Simulation summary

With DD-PBE0 on HSE06 geometries, we obtain for a defect pair of N at the O position and a vacant O site in alpha-Al2O3 (charge +2, spin 1/2, about C1 symmetry, nucleus: Al with 4 O at 1.75 to 1.96 Å and 1 N at 1.86 Å, 1.86 Å from the atom with the most spin) (remark: the sign means little, as η is near 1) a quadrupole coupling eQVzz/h of ²⁷Al of 7.78 MHz.
With DD-PBE0 on HSE06 geometries, we obtain for a defect pair of a vacant Al site and a vacant N site in wurtzite AlN (charge +1, spin 1/2, about C1 symmetry, nucleus: Al with 4 N at 1.88 to 1.90 Å, 4.62 Å from the atom with the most spin) a quadrupole coupling eQVzz/h of ²⁷Al of 1.81 MHz and a net spin on the atom (in its Voronoi cell) of 0.004 electrons.